Computed values

With WC, we obtain for HfPd (Pmma) (on the lattice of TiPd) a DOS near EF (about ±0.4 eV) of 0.736 states/eV per atom.